crystal, space group, method, bulk elastic modulus [GPa]
In2IClBr4, P1, rVV10, 15
Zr2Si2SeS, P4mm, DFT-r2SCAN, 96
Cd2ScGe, P4/mmm, DFT-HSE06, 71
PdNi3Ge2, P4mm, DFT-PBEsol, 185
Hf2Se4BrCl3, P1, rVV10, 28
GeSn2SiO8, Cmm2, DFT-r2SCAN, 236
WRuCo2, P4/mmm, DFT-r2SCAN, 312
Cs2Ag2HfSe4, C222, MACE-MPA-0 (machine-learned potential), 20
Al6N5As, P31m, PET-OMat-S (machine-learned potential), 155
MoSn2S6, R-3, r2SCAN+rVV10, 39
TaMnIrNi, Pmmm, DFT-PBEsol, 235
WSnSSe3, Pmn21, rVV10, 32
Tl2Ti2O7, C2/m, DFT-PBEsol, 114
LuScIn2N4, Cmmm, DFT-PBEsol, 186
CaSnS2, P4/mmm, DFT-PBEsol, 62
HfWB2, Amm2, DFT-PBEsol, 276